First-principles data

N4 Si1 Sn1 Zn2 [Pmn2<sub>1</sub>, #31]
functional: HSE06
calculated bandgap: 2.56 eV

La4 O4 Se4 Ti1 [C2/m, #12]
functional: r2SCAN
m*<sub>DOS</sub> (electrons): 2.9 m_e
conduction-band effective DOS at 300 K: 1.2e+20 cm^-3
energy separation to the next conduction band: 1.11 eV
effective hole mass: 1.5 m_e
m<sub>h</sub>* (DOS): 4.1 m_e
valence band effective density of states N<sub>v</sub> at 300 K: 2.1e+20 cm^-3